RPBE on r²SCAN geometries gives silver substituting for titanium (Ag(Ti)) in Ti₂AlN [P6₃/mmc] (remark: not checked against measurements) a solution energy of Ag relative to bulk Ag and bulk Ti of 3.13 eV.
r²SCAN+rVV10 gives the reaction H2Se(g) → SeH* + H* (dissociative adsorption; SeH goes to the In atom and H to the As atom) at two bonded surface atoms (bare In and bare As) on bare InAs(110) surface (surface cell area 1.57 nm²) (remark: not checked against measurements) a ΔE_ads before reaction (negative if bound) of -0.84 eV and a reaction energy ΔE, separated reactants → product of -1.07 eV.
binary-encounter-Bethe (BEB) theory on G0W0 levels//ωB97X-D3(BJ) gives gaseous Ga(OH) (name: hydroxogallium) (remark: this method missed its lab check) a total electron-impact ionization cross section at the peak of 5.47 Å².
BEEF-vdW on rev-vdW-DF2 geometries predicts that an ordered monolayer of the carboxylic acid C8H8O2 (R-COOH → RCOO* + ½ H2, R = benzyl) on bare Ir(111) (5.24 molecules per nm², 2 per cell) (remark: not checked against measurements; a thicker slab probably binds a little more strongly) has a reaction energy per molecule relative to the uncoated surface and gas-phase molecules (negative = favorable) of -0.28 eV.
LAK on r²SCAN geometries gives a Ga atom (bonded to 4 O; 3.46 Å from the defect) at an O vacancy holding one H (charge -1; as H on metal; the missing O was bonded to 1 In and 2 Ga; nearest metals Ga at 1.7 Å, In at 2.0 Å, Ga at 3.0 Å, Ga at 3.5 Å and Ga at 3.5 Å) in a-InGaO (In:Ga = 1:1) (remark: such values missed their lab check; a learned potential made the glass; it may ionize in a larger cell; metals trap two of the electrons, and in HSE06 such forms are almost never as stable as charge +1; includes a lasting rearrangement of the glass) a ⁷¹Ga quadrupole coupling C_Q (eQV_zz/h) of -21.3 MHz.
a mean-field microkinetic model on optB88-vdW//rev-vdW-DF2 (worse than guessing on published processes) predicts that W deposition on an W(110) substrate by thermal ALD with sequential exposures to WF₆ and then SiH₄ (doses: 10 Pa for 2 s then 100 Pa for 10 s, with 5 s purges) (remark: this model missed its lab check; some by-products' volatility is assumed) has a T_min of the ALD window (scan range 50–400 °C) of 125 °C and a highest temperature of the ALD window, scanned from 50 to 400 °C of 400 °C.
r²SCAN+rVV10 predicts that one NH3 molecule in glassy TiSi₂O₆ (at one cell's bottleneck, in a ring of 1 Ti, 7 Si and 8 O atoms, centred 1.71 Å from the nearest atom of the undisturbed glass, closest contact H to O 1.98 Å, at the transition state) (remark: a learned potential made the glass; a lower path may be missing) has a 7th highest harmonic normal-mode frequency of the gas species with the glass network fixed of 550 cm^-1, a 8th highest harmonic normal-mode frequency of the gas species with the glass network fixed of 340 cm^-1, a 9th highest harmonic normal-mode frequency of the gas species with the glass network fixed of 330 cm^-1, a 10th highest harmonic normal-mode frequency of the gas species with the glass network fixed of 290 cm^-1 and a 11th highest harmonic normal-mode frequency of the gas species with the glass network fixed of 180 cm^-1.
DD-PBE0 on HSE06 geometries gives the scandium–vacancy complex (Sc(Hf)–V(O)) in monoclinic hafnium dioxide (charge +2, spin 1/2, on the O site with 3 Hf at a mean 2.08 Å, about C1 symmetry, nucleus: Hf with 6 O at 2.02 to 2.22 Å, 3.61 Å from the atom with the most spin) a Voronoi spin population of the atom of -0.001 electrons.
PBEsol (partly with r²SCAN force constants) + T-matrix and Boltzmann transport gives fluorine substituting for phosphorus (F(P)) in zinc-blende boron monophosphide [F-43m] (q = -1, S = 1/2, F relaxed off-site, no electron-phonon scattering, defect density 1e20 cm⁻³, RTA at 300 K) (remark: the same calculation in r2SCAN missed its lab check on dopants that give free carriers; leaves out scattering by the defect's spin or reorientation; from a small supercell, whose images affect the defect strongly) a frequency at which the cumulative κ_L reaches 50% of its total of 2.6 THz and a phonon mean-free-path threshold below which 50% of heat conduction occurs of 810 nm.
r²SCAN+rVV10//rev-vdW-DF2 predicts that the elementary step SiH₂I₂* → SiHI₂* + H* on NiSi₂(111) (Si termination) with PF₃ pre-adsorbed at 1.7 per nm² (1.15 nm² surface supercell) (remark: the same calculation in rev-vdW-DF2 missed its lab check on clean surfaces' barriers; it binds differently on the clean surface) has a transition-state energy relative to that on the clean surface, both referenced to the gas phase of -0.24 eV.
PBEsol gives Au on Ga's site in wurtzite GaN [P63mc] (charge -2) (remark: from a small supercell, whose images affect the defect strongly; rough, as an atom is too loosely held to be harmonic) a force constant k of the Au–N stretch (2 nearest N atoms) of 6.4 eV/Å² and an Au–N stretching force constant for the 3rd to 4th nearest N atoms of 2.5 eV/Å².
rev-vdW-DF2 gives the reaction cyclo[CH2CH2CH2CH2CH]* → cyclo[CH2CH2CH2CHCH]* + H* on Hf/N-terminated HfN(100) (remark: this method missed its lab check) an E_a from the adsorbed reactant of 0.98 eV.